DFT results

Formula	Case	Functional	Remark	Formation energy with Fermi level at valence band top (charge -4) [eV]
2H-copper scandium oxide	scandium antisite on the copper site (Sc<sub>Cu</sub>), in the growth that favours it most	r2SCAN with HSE06 band edges	further charges may be stable	17.70